DFT results

* the reactant complex of the gas-phase reaction Hf(N(CH3)2)3Cp + HOSiH2OSiH2OH → Hf(OSiH2OSiH2OH)(N(CH3)2)2Cp + HN(CH3)2, singlet; second reactant: a molecular model of a pair of neighbouring silanols; surface modeled: silica: ωB97X-D3(BJ) r(H–N) for the bond made in the reaction 1.84 angstrom, MBO(H–N) for the bond formed during the reaction 0.07
* product complex of the gas-phase reaction Hf(N(CH3)2)3Cp + SiH3NHSiH3 → Hf(N(SiH3)2)(N(CH3)2)2Cp + HN(CH3)2, singlet; second reactant: a molecular model of an imide bridge; surface modeled: silicon nitride: ωB97X-D3(BJ) r(H–N) for the bond made in the reaction 1.02 angstrom, MBO(H–N) for the bond formed during the reaction 0.94
* the gas-phase addition WO2Cl2 + NH3 → W(NH2O)(OH)Cl2: ωB97X-D3(BJ) distance in the product between the formerly bonded H and N atoms 3.90 angstrom, Mayer bond order of the broken H-N bond in the product 0.00, new H–O bond length in the product 0.97 angstrom, Mayer bond order between the newly bonded H and O atoms in the product 0.93, new N–O bond length in the product 1.42 angstrom, Mayer bond order between the newly bonded N and O atoms in the product 0.95
* transition state of the gas-phase reaction MoOF4 + Si(NH2)4 → Mo(NHSi(NH2)3)(OH)F4, singlet path; second reactant: a molecular model of an amino group; surface modeled: silicon nitride: ωB97X-D3(BJ) (remark: another of the model's groups binds in the highest saddle, which may lie too low) length of the H-N bond being cleaved 1.45 angstrom, MBO(H–N) for the breaking bond 0.25, r_Mo–N (forming bond) 2.21 angstrom, Mayer bond order of the forming Mo-N bond 0.71, r_H–O (forming bond) 1.10 angstrom, Mayer bond order of the forming H-O bond 0.65
* transition state of the gas-phase reaction C6H5NH2 + Si(O)(OSiH3)2 → Si(OH)(OSiH3)2(NHC6H5), singlet path; second reactant: a molecular model of a silanone, which is an Si=O; surface modeled: silica: ωB97X-D3(BJ) length of the H-N bond being cleaved 1.24 angstrom, MBO(H–N) for the breaking bond 0.49, r_H–O (forming bond) 1.38 angstrom, Mayer bond order of the forming H-O bond 0.36, r_Si–N (forming bond) 1.87 angstrom, Mayer bond order of the forming Si-N bond 0.80
* reactant complex of the gas-phase reaction Ru(C2H5)Cp(CO) + Si(NH2)4 → RuH(NHSi(NH2)3)(C2H5)Cp(CO), singlet; second reactant: a molecular model of an amino group; surface modeled: silicon nitride: ωB97X-D3(BJ) H-N internuclear distance for the bond broken in going from reactants to products 1.01 angstrom, H–N Mayer BO (bond cleaved in the reaction) 0.92, r(Ru–H) for the bond made in the reaction 2.62 angstrom, MBO(Ru–H) for the bond formed during the reaction 0.04, r(Ru–N) for the bond made in the reaction 2.17 angstrom, MBO(Ru–N) for the bond formed during the reaction 0.44
* gas-phase reaction MoF6 + cyclo[NHSiH2NHSiH2] → Mo(cyclo[NSiH2NHSiH2])F5 + HF, second reactant: a molecular model of a silazane ring of two Si; surface modeled: silicon nitride: ωB97X-D3(BJ) (remark: a structure keeps a stray imaginary mode) H–N interatomic distance for the bond undergoing reaction in the second reactant 1.00 angstrom, H–N Mayer bond order in the second reactant (reacting bond) 0.96
* product complex of the gas-phase reaction Hf(N(CH3)2)3Cp + HOSiH2OSiH2OH → Hf(OSiH2OSiH2OH)(N(CH3)2)2Cp + HN(CH3)2, singlet; second reactant: a molecular model of a pair of neighbouring silanols; surface modeled: silica: ωB97X-D3(BJ) r(H–N) for the bond made in the reaction 1.02 angstrom, MBO(H–N) for the bond formed during the reaction 0.95
* the transition state of the gas-phase reaction MoCp2 + Si(NH2)4 → MoH(NHSi(NH2)3)Cp2, singlet path; second reactant: a molecular model of an amino group; surface modeled: silicon nitride: ωB97X-D3(BJ) length of the H-N bond being cleaved 1.37 angstrom, MBO(H–N) for the breaking bond 0.32, r_Mo–H (forming bond) 1.73 angstrom, Mayer bond order of the forming Mo-H bond 0.54, r_Mo–N (forming bond) 2.25 angstrom, Mayer bond order of the forming Mo-N bond 0.45
* transition state (TS) of HN(CH<sub>3</sub>)<sub>2</sub>(g) + cyclo[CH<sub>2</sub>SiH<sub>2</sub>CH<sub>2</sub>SiH<sub>2</sub>](g) → CH<sub>3</sub>N(CH<sub>3</sub>)SiH<sub>2</sub>CH<sub>2</sub>SiH<sub>2</sub>CH<sub>3</sub>(g), singlet path; second reactant: a molecular model of a carbosilane ring of two Si; surface modeled: a low-k organosilicate: ωB97X-D3(BJ) length of the H-N bond being cleaved 1.07 angstrom, MBO(H–N) for the breaking bond 0.74, length of the Si-C bond being cleaved 2.57 angstrom, MBO(Si–C) for the breaking bond 0.40, r_H–C (forming bond) 1.88 angstrom, Mayer bond order of the forming H-C bond 0.29
* C<sub>6</sub>H<sub>5</sub>NH<sub>2</sub>···SiF(OSiH<sub>3</sub>)<sub>3</sub> reactant complex on the gas-phase pathway to HF + Si(OSiH<sub>3</sub>)<sub>3</sub>(NHC<sub>6</sub>H<sub>5</sub>), singlet; second reactant: a molecular model of a fluoride; surface modeled: silica: ωB97X-D3(BJ) H-N internuclear distance for the bond broken in going from reactants to products 1.01 angstrom, H–N Mayer BO (bond cleaved in the reaction) 0.96, Si-F internuclear distance for the bond broken in going from reactants to products 1.59 angstrom, Si–F Mayer BO (bond cleaved in the reaction) 1.14, r(H–F) for the bond made in the reaction 2.39 angstrom, MBO(H–F) for the bond formed during the reaction 0.00
* the transition state of the gas-phase addition WOCl4 + N2H4 → W(NH2NH)(OH)Cl4, singlet path: ωB97X-D3(BJ) length of the H-N bond being cleaved 1.32 angstrom, MBO(H–N) for the breaking bond 0.38, r_W–N (forming bond) 2.16 angstrom, Mayer bond order of the forming W-N bond 1.29, r_H–O (forming bond) 1.20 angstrom, Mayer bond order of the forming H-O bond 0.51